DFT results

Formula & Symmetry & System & Functional & Remark & Result \\
\hline
Ag16Ga8Al8Se31S & P1 & - & HSEsol & - & calculated Eg^SOC 1.76 eV; crystal density 5.39 g/cc; decomposition energy (negative if stable) 2 meV per atom \\
Mg2VO3 & P-3m1 & - & r²SCAN, for its lowest face & - & γs 1.21 J m-2; ionization potential of the surface 1.81 eV \\
PbZr₂O₂ & I4/mmm, no. 139 & - & HSE06 & - & calculated band gap 0.00 eV \\
Mg₉Sn₅ & P6₃/m, no. 176 & - & r²SCAN & - & ΔHf -0.20 eV atom⁻¹ \\
Pb2GeO4 & P42/mbc & (110) surface & r²SCAN+rVV10 & - & valence band maximum below the vacuum level 4.45 eV \\
monoclinic Co4Al13 & C2/m & - & r²SCAN & - & ΔHf -0.34 eV atom⁻¹ \\
Tm₂PdAs(0 1 1) slab & P2₁/m, no. 11 & - & RPBE & - & CO adsorption energy (RPBE) -1.17 eV \\
YSb₃Se₆ & P2₁/m, no. 11 & neutral antimony vacancy defect, Sb-rich conditions & r²SCAN+rVV10 & - & formation energy E_f 1.11 eV \\
BaAl₂Se₄ & Cccm, no. 66 & gap: HSE06, wavelength: 589, thickness: 500 & r²SCAN with independent particles and HSE06's gap, at long wavelengths & - & index of refraction n(λ → ∞) at the independent-particle level 2.19; zero-frequency birefringence at the independent-particle level 0.070 \\
molybdomenite (PbSeO₃) & - & - & r²SCAN, averaged at 300 K, over all directions & - & average hole effective mass 2.01 m0 \\
ZnMo₂Re₂S₈ & Imm2, no. 44 & - & r²SCAN+rVV10 & - & magnetic moment 0.00 μB per atom \\
Cu₂HgSnS₄ & I4̄2m, no. 121 & - & r²SCANh & - & ΔHf -0.42 eV atom⁻¹ \\
Cs2ThTe3 & C2/m & - & HSE06 & - & calculated band gap 2.70 eV \\
Sb₂AsSe₂ & C2/m, no. 12 & - & r²SCAN+rVV10 & - & shear modulus μ 19 GPa; Young's modulus 49 GPa \\
Nb₆Co₇ μ phase & - & - & r²SCAN & the magnetic order is undecided & largest local moment 1.90 μ_B; μ_0M_s 0.00 T; absolute spin polarisation at the Fermi level 0.00 %; energy gain of the FM state over the most stable alternative spin configuration -4 meV per magnetic atom \\
Ge3Se4 & C2/m & - & r²SCAN+rVV10 & - & ΔHf -0.16 eV atom⁻¹ \\
Hf₄ON(1 0 0) slab & P2/m, no. 10 & - & r²SCAN+rVV10 & - & work function φ 4.14 eV \\
HfGeS₃ & Pnma, no. 62 & - & HSE06 & - & calculated direct gap Eg^dir 1.71 eV; calculated Eg^SOC 1.69 eV \\
Al₃₁Si & Pm3̄m, no. 221 & dilute Si impurity & r²SCAN & - & impurity solution enthalpy 0.60 eV; dissolution energy per dopant atom at saturation 0.60 eV; change in supercell volume induced by a single dopant atom -2.4 Å3; vacancy–solute binding energy Eb 0.09 eV \\
Cu₂InS₃ & Fdd2, no. 43 & - & HSE06 & - & crystal density 4.66 g/cc; decomposition energy (negative if stable) 58 meV per atom \\
HeTi₆Cr₆As₆ & Amm2, no. 38 & NM calculation & r²SCAN & - & mean atomic volume 13.6 Å³ per atom \\
ordered In₀.₅Ga₀.₅As₀.₅P₀.₅(101̄1) slab & R3m, no. 160 & - & r²SCAN & - & surface energy per unit area 0.86 J m-2 \\
ordered Cd₀.₂Zn₀.₈Te & P3m1, no. 156 & silver replacing zinc & r²SCAN+rVV10, against HSE06's band edges & with a trapped carrier that spread in a larger cell & acceptor level above the VBM 0.41 eV; deepest defect level measured from the nearest band edge 0.41 eV \\
Hf₂Te & C2/m, no. 12 & - & GGA-PBEsol & - & bulk modulus B0 88 GPa \\
Cu7CdIn8Te16 & I-4 & (112) surface & r²SCAN & - & surface energy per unit area 0.37 J m-2 \\
NaGdCu₂P₂(0001) slab & P3̄m1, no. 164 & - & RPBE & - & RPBE ΔE_ads(*H) 0.04 eV; RPBE ΔE_ads(*S) -0.45 eV; difference in energy of adsorption (H minus S) at the GGA-RPBE level 0.49 eV \\
Rb₂Pb₄O₇ & P1̄, no. 2 & - & HSE06 & - & calculated direct gap Eg^dir 2.02 eV \\
SmNiSi₃(0 1 0) slab & Cmmm, no. 65 & - & r²SCAN & - & adsorption energy of the undissociated CH₄ molecule with the r²SCAN meta-GGA -0.23 eV \\
V₂Rh₅Ge & Cmmm, no. 65 & - & r²SCAN & the magnetic order is undecided & largest local moment 1.17 μ_B; μ_0M_s 0.00 T; absolute spin polarisation at the Fermi level 0.00 %; energy gain of the FM state over the most stable alternative spin configuration -4 meV per magnetic atom \\
CdBeTe₂ & Pna2₁, no. 33 & indium replacing cadmium & the study of a defect (r²SCAN+rVV10, against HSE06's band edges) & - & formation energy of the defect with the Fermi level at mid-gap, under growth conditions that favour it 0.72 eV \\
ZnAu₂SiO₄ & Pc, no. 7 & - & r²SCAN & - & ΔHf -1.37 eV atom⁻¹ \\
Li₄Fe₃Cr₃Nb₂O₁₆(1 1 0) slab & Cm, no. 8 & - & r²SCAN+U & - & surface energy per unit area 0.89 J m-2 \\